Simulation summary

At the r²SCAN level, ZrFeNiSi2 in I-4m2 shows an interband ε2 (0.5 eV) of 72, an interband ε2 (0.75 eV) of 40, an interband ε2 (1 eV) of 27, an interband ε2 (1.25 eV) of 24, an interband ε2 (1.5 eV) of 20 and an interband ε2 (2 eV) of 16. According to r²SCAN, BaLa2Ag2In2 in R-3m has an interband ε2 (3 eV) of 9.3 and an interband ε2 (5 eV) of 4.9.